Simulation summary

C2H8FN4O4P (Cc) by rVV10 -> theoretical band gap Eg 4.89 eV
α-lithium nitride by hybrid DFT (HSE06) -> theoretical band gap Eg 2.00 eV [measured: band gap 2.2 eV (300 K)]
Zr2Cr2CN3 (Imm2), spins ferromagnetic by hybrid DFT (HSE06) -> theoretical band gap Eg 0.00 eV
C13H16Ru (P212121) by HSE06+D3 -> theoretical band gap Eg 4.24 eV
Hf2CoCu3Al2 (P3m1), +1.6% uniaxial strain along [11-20], other dimensions held by hybrid DFT (HSE06) -> theoretical band gap Eg 0.00 eV
Ag2NiGeSe4 (Pmn2_1, no. 31) by BLYP -> theoretical band gap Eg 0.00 eV
CsAcS2 (P6_3/mmc, no. 194) by HSEsol -> theoretical band gap Eg 3.57 eV
HfFe4Al8 (I4/mmm, no. 139) by PBEsol+DMFT -> theoretical band gap Eg 0.00 eV
Cu5Zn4In (P4/mmm, no. 123), +1.6% uniaxial deformation along [110], cell otherwise fixed by hybrid DFT (HSE06) -> theoretical band gap Eg 0.00 eV
SrLuCuS2Se (Cmcm) by SCAN0 -> theoretical band gap Eg 3.01 eV
HfTaNbN3 (P3m1, no. 156), in the unit cell of TiTaNbN3 by DFT (r2SCAN) -> theoretical band gap Eg 0.00 eV
Pb5SSe3Te (R3m, no. 160) by DFT (r2SCAN) -> theoretical band gap Eg 0.76 eV
Bi2GeO5 (Cmc21) by PBE0-1/3 -> theoretical band gap Eg 5.07 eV [measured: Bi2GeO5 (orthorhombic, Cmc21): optical gap 3.35 eV (powder, nanostructure, from absorption edge near 370 nm, nanosheet microflowers, UV-vis diffuse reflectance)]
Sc3IrRhSn (I4/mmm, no. 139) by DFT (r2SCAN) -> theoretical band gap Eg 0.00 eV
H4Hg2N2BrCl (Pmm2, no. 25), biaxially strained by -1.2% in the (001) plane by hybrid DFT (HSE06) -> theoretical band gap Eg 3.54 eV
IrF2I2 (Cmmm, no. 65) by hybrid DFT (HSE06) -> theoretical band gap Eg 0.00 eV
Li2Ba2BiSb (Imma, no. 74), +2% biaxial (001) strain at constant perpendicular cell length by evGW@r²SCAN -> theoretical band gap Eg 0.96 eV
Ge7Se6Te (C2/m, no. 12), P = 6 GPa by GAM (remark: doubtful: the gap is so narrow that the bands may be crossed or inverted) -> theoretical band gap Eg 0.12 eV
PbZrO3 (Pbam), +3% biaxial strain in the (001) plane by GW (G0W0 from r²SCAN) -> theoretical band gap Eg 3.77 eV
wolframite-type indium vanadate, biaxially strained by +2.4% in the (001) plane by r²SCAN0 -> theoretical band gap Eg 4.03 eV
WTi5Al2 (P-4m2, no. 115) by DFT (PBEsol) -> theoretical band gap Eg 0.00 eV
Sc2PSe (Pmmn, no. 59), biaxially strained by -0.75% in the (001) plane by DFT (r2SCAN) -> theoretical band gap Eg 0.00 eV
Cu2SnSb (P-6m2) by hybrid DFT (HSE06) -> theoretical band gap Eg 0.00 eV
PbCuF4 (C2/m, no. 12) by optPBE-vdW -> theoretical band gap Eg 0.90 eV